{"compound": "Ta", "space_group": "Im-3m, #229", "system": "tensile axis ∥ [110], all other σ_ij = 0", "method": "r2SCAN meta-GGA", "remark": "past the first instability in r2SCAN", "transverse strain (perpendicular to the load and to [001], at 10% tensile strain) [%]": -0.2, "transverse strain (perpendicular to the load and to [001], at 12.5% tensile strain) [%]": -0.1, "transverse strain (perpendicular to the load and to [001], at 15% tensile strain) [%]": -0.6, "transverse strain (perpendicular to the load and to [001], at 17.5% tensile strain) [%]": -1.3, "transverse strain (perpendicular to the load and to [001], at 20% tensile strain) [%]": -2.8, "transverse strain (perpendicular to the load and to [001], at 22.5% tensile strain) [%]": -3.0}
{"compound": "MoSi2", "space_group": "I4/mmm, #139", "system": "C11b structure, uniaxial compression along [110], all other stress components relaxed", "method": "r2SCAN meta-GGA", "transverse strain (perpendicular to the load and to [001], at 12% compressive strain) [%]": 1.5, "transverse strain (perpendicular to the load and to [001], at 14% compressive strain) [%]": 1.9}
{"compound": "Rh", "space_group": "Fm-3m, #225", "system": "uniaxial tension along [111] superimposed on a constant hydrostatic pressure of 8 GPa, other stress components relaxed, stress and strain relative to the hydrostatic state", "method": "r2SCAN meta-GGA", "remark": "run without spin, though a magnetic state lies lower at the highest stress; past the first instability in r2SCAN", "transverse strain (along [1-10], at 25% tensile strain) [%]": -3.4, "transverse strain (along [1-10], at 27.5% tensile strain) [%]": -3.7}
{"compound": "GaAs", "space_group": "F-43m, #216", "system": "ordered alloy with zinc at a site fraction x = 1/8 on the gallium sublattice, neutral Ga7ZnAs8 supercell, space group F-43m, uniaxial tension along [111], all other stress components relaxed", "method": "r2SCAN meta-GGA", "transverse strain (perpendicular to the load and to [1-10], at 15% tensile strain) [%]": -2.0, "transverse strain (perpendicular to the load and to [1-10], at 16.5% tensile strain) [%]": -2.0, "transverse strain (perpendicular to the load and to [1-10], at 17.5% tensile strain) [%]": -2.0, "transverse strain (perpendicular to the load and to [1-10], at 18.8% tensile strain) [%]": -2.0, "transverse strain (perpendicular to the load and to [1-10], at 20% tensile strain) [%]": -1.8}
{"compound": "AlN", "space_group": "P63mc, #186", "system": "ordered alloy with antimony at a site fraction x = 1/8 on the nitrogen sublattice, wurtzite, charge-neutral Al8N7Sb supercell, space group P3m1, uniaxial tension along [0001], other stress components relaxed", "method": "r2SCAN meta-GGA", "transverse strain (perpendicular to the load and to [2-1-10], at 1% tensile strain) [%]": -0.2, "transverse strain (perpendicular to the load and to [2-1-10], at 2.5% tensile strain) [%]": -0.4, "transverse strain (perpendicular to the load and to [2-1-10], at 5% tensile strain) [%]": -0.8, "transverse strain (perpendicular to the load and to [2-1-10], at 7.5% tensile strain) [%]": -1.2, "transverse strain (perpendicular to the load and to [2-1-10], at 8.8% tensile strain) [%]": -1.3, "transverse strain (perpendicular to the load and to [2-1-10], at 9.4% tensile strain) [%]": -1.4}
{"compound": "GaN", "space_group": "P63mc", "system": "ordered alloy with Sc on 1 of 4 Ga sites, wurtzite structure, neutral Ga3ScN4 cell of symmetry P3m1, Sc fills whole (0001) planes, in tension along [0001], other stresses relaxed", "method": "r2SCAN meta-GGA", "transverse strain (perpendicular to the load and to [2-1-10], at 15% tensile strain) [%]": -1.9, "transverse strain (perpendicular to the load and to [2-1-10], at 16.2% tensile strain) [%]": -1.9, "transverse strain (perpendicular to the load and to [2-1-10], at 17.5% tensile strain) [%]": -1.8}
{"compound": "Ru", "space_group": "P63/mmc, #194", "system": "under uniaxial compression along [2-1-10], all other stress components relaxed", "method": "r2SCAN meta-GGA", "transverse strain (along [0001], at 12% compressive strain) [%]": 3.0}
{"compound": "CoSi2", "space_group": "Fm-3m, #225", "system": "fluorite structure, [100] tension at a constant hydrostatic pressure of 4 GPa, other stress components relaxed, stress and strain relative to the hydrostatic state", "method": "r2SCAN meta-GGA", "remark": "run without spin, though a magnetic state lies lower at the highest stress; past the first instability in r2SCAN", "transverse strain (along [010], at 30% tensile strain) [%]": -7.9, "transverse strain (along [010], at 32.5% tensile strain) [%]": -8.2, "transverse strain (along [010], at 35% tensile strain) [%]": -8.5, "transverse strain (along [010], at 37.5% tensile strain) [%]": -8.8, "transverse strain (along [010], at 40% tensile strain) [%]": -9.1, "transverse strain (along [010], at 42.5% tensile strain) [%]": -9.3}
{"compound": "Cu", "space_group": "Fm-3m, #225", "system": "relaxed [100] tensile loading at a fixed hydrostatic pressure of −2 GPa, stress and strain measured from equilibrium at that pressure", "method": "r2SCAN meta-GGA", "transverse strain (along [010], at 1% tensile strain) [%]": -0.4, "transverse strain (along [010], at 2.5% tensile strain) [%]": -1.0, "transverse strain (along [010], at 5% tensile strain) [%]": -1.8, "transverse strain (along [010], at 7.5% tensile strain) [%]": -2.6, "transverse strain (along [010], at 10% tensile strain) [%]": -3.2}
{"compound": "LiNbO3", "space_group": "R3c, #161", "system": "LiNbO3-type phase, stretched in the [10-11] direction under uniaxial stress conditions", "method": "r2SCAN meta-GGA", "remark": "past the first instability in r2SCAN", "transverse strain (perpendicular to the load and to [-12-10], at 9.4% tensile strain) [%]": -1.9}
{"compound": "WSi2", "space_group": "I4/mmm, #139", "system": "C11b-type structure, tensile axis [101], uniaxial stress state", "method": "r2SCAN meta-GGA", "remark": "past the first instability in r2SCAN", "transverse strain (perpendicular to the load and to [010], at 12.5% tensile strain) [%]": -1.2, "transverse strain (perpendicular to the load and to [010], at 15% tensile strain) [%]": -1.3, "transverse strain (perpendicular to the load and to [010], at 17.5% tensile strain) [%]": -1.5}
{"compound": "C", "space_group": "Fd-3m", "system": "in tension along [221], other stresses relaxed", "method": "r2SCAN meta-GGA", "transverse strain (perpendicular to the load and to [1-10], at 13.8% tensile strain) [%]": -0.8, "transverse strain (perpendicular to the load and to [1-10], at 14.4% tensile strain) [%]": -0.9, "transverse strain (perpendicular to the load and to [1-10], at 15% tensile strain) [%]": -0.9}
{"compound": "Si", "space_group": "Fd-3m", "system": "ordered alloy with As on 1 of 16 Si sites, neutral Si15As cell of symmetry F-43m, in tension along [111], other stresses relaxed", "method": "r2SCAN meta-GGA", "transverse strain (perpendicular to the load and to [1-10], at 1% tensile strain) [%]": -0.2, "transverse strain (perpendicular to the load and to [1-10], at 2.5% tensile strain) [%]": -0.6, "transverse strain (perpendicular to the load and to [1-10], at 5% tensile strain) [%]": -1.0, "transverse strain (perpendicular to the load and to [1-10], at 7.5% tensile strain) [%]": -1.3, "transverse strain (perpendicular to the load and to [1-10], at 10% tensile strain) [%]": -1.6, "transverse strain (perpendicular to the load and to [1-10], at 12.5% tensile strain) [%]": -1.8}
{"compound": "Ir", "space_group": "Fm-3m", "system": "under a constant hydrostatic tension of 2 GPa, in tension along [100], other stresses relaxed, stress and strain counted from the hydrostatic state", "method": "r2SCAN meta-GGA", "remark": "past the first instability in r2SCAN", "transverse strain (perpendicular to the load and to [010], at 12.5% tensile strain) [%]": -2.8, "transverse strain (perpendicular to the load and to [010], at 15% tensile strain) [%]": -3.2, "transverse strain (perpendicular to the load and to [010], at 17.5% tensile strain) [%]": -3.8, "transverse strain (perpendicular to the load and to [010], at 20% tensile strain) [%]": -4.2, "transverse strain (perpendicular to the load and to [010], at 22.5% tensile strain) [%]": -4.7, "transverse strain (perpendicular to the load and to [010], at 25% tensile strain) [%]": -5.1}
{"compound": "RuAl", "space_group": "Pm-3m, #221", "system": "tensile axis ∥ [111], all other σ_ij = 0", "method": "r2SCAN meta-GGA", "remark": "run without spin, though a magnetic state lies lower at the highest stress; past the first instability in r2SCAN", "transverse strain (along [1-10], at 30% tensile strain) [%]": -7.2}
{"compound": "SiO2", "space_group": "P3121, #152", "system": "trigonal α-quartz lattice, stretched along [10-11], other strains unconstrained", "method": "r2SCAN meta-GGA", "remark": "the indices depend on the axes' setting, which may be turned 180° about c from the usual one", "transverse strain (along [-12-10], at 1% tensile strain) [%]": -0.3, "transverse strain (along [-12-10], at 2.5% tensile strain) [%]": -0.6, "transverse strain (along [-12-10], at 5% tensile strain) [%]": -1.0, "transverse strain (along [-12-10], at 7.5% tensile strain) [%]": -1.3, "transverse strain (along [-12-10], at 8.8% tensile strain) [%]": -1.6, "transverse strain (along [-12-10], at 10% tensile strain) [%]": -2.0}
{"compound": "TaN", "space_group": "P-6m2, #187", "system": "WC-type phase, stretched in the [0001] direction under uniaxial stress conditions", "method": "r2SCAN meta-GGA", "remark": "past the first instability in r2SCAN", "transverse strain (perpendicular to the load and to [2-1-10], at 32.5% tensile strain) [%]": -1.8, "transverse strain (perpendicular to the load and to [2-1-10], at 35% tensile strain) [%]": -1.8, "transverse strain (perpendicular to the load and to [2-1-10], at 37.5% tensile strain) [%]": -2.0}
{"compound": "IrO2", "space_group": "P42/mnm, #136", "system": "rutile-type structure, in tension along [100], other stresses relaxed", "method": "r2SCAN meta-GGA", "remark": "run without spin, though a magnetic state lies lower at the highest stress", "transverse strain (perpendicular to the load and to [010], at 1% tensile strain) [%]": -0.1, "transverse strain (perpendicular to the load and to [010], at 2.5% tensile strain) [%]": -0.2, "transverse strain (perpendicular to the load and to [010], at 5% tensile strain) [%]": -0.3, "transverse strain (perpendicular to the load and to [010], at 7.5% tensile strain) [%]": -0.5, "transverse strain (perpendicular to the load and to [010], at 10% tensile strain) [%]": -0.7, "transverse strain (perpendicular to the load and to [010], at 12.5% tensile strain) [%]": -0.9}
{"compound": "BaTiO3", "space_group": "P4mm", "system": "tetragonal perovskite structure, in tension along [001], other stresses relaxed", "method": "r2SCAN meta-GGA", "remark": "in r2SCAN the structure is unstable, or nearly so, even before it's strained; the structure may change to another form before the highest stress", "transverse strain (perpendicular to the load and to [100], at 55% tensile strain) [%]": -7.0, "transverse strain (perpendicular to the load and to [100], at 57.5% tensile strain) [%]": -6.4}
{"compound": "Al", "space_group": "Fm-3m, #225", "system": "under uniaxial compression along [110], all other stress components relaxed", "method": "r2SCAN meta-GGA", "transverse strain (perpendicular to the load and to [001], at 12% compressive strain) [%]": 3.1}
{"compound": "InP", "space_group": "F-43m, #216", "system": "ordered alloy with carbon at a site fraction x = 1/8 on the phosphorus sublattice, neutral In8P7C supercell, space group F-43m, uniaxial tension along [111], all other stress components relaxed", "method": "r2SCAN meta-GGA", "transverse strain (along [1-10], at 1% tensile strain) [%]": -0.3, "transverse strain (along [1-10], at 2.5% tensile strain) [%]": -0.6, "transverse strain (along [1-10], at 5% tensile strain) [%]": -1.2, "transverse strain (along [1-10], at 7.5% tensile strain) [%]": -1.8, "transverse strain (along [1-10], at 10% tensile strain) [%]": -2.1, "transverse strain (along [1-10], at 12.5% tensile strain) [%]": -2.4}
{"compound": "CdTe", "space_group": "F-43m, #216", "system": "tensile axis ∥ [100], all other σ_ij = 0", "method": "r2SCAN meta-GGA", "remark": "past the first instability in r2SCAN", "transverse strain (perpendicular to the load and to [010], at 47.5% tensile strain) [%]": -13.7}
{"compound": "W", "space_group": "Im-3m", "system": "in tension along [210], other stresses relaxed", "method": "r2SCAN meta-GGA", "transverse strain (perpendicular to the load and to [001], at 15% tensile strain) [%]": -4.9}